Computed values

Within RPA@r2SCAN, orthorhombic Cu3 Ni1 Ru2 W2 (Fmmm) is found to have a mixing energy relative to WRuNi2 and WRuCu2 in the P4/mmm structure of 1.279 meV atom⁻¹.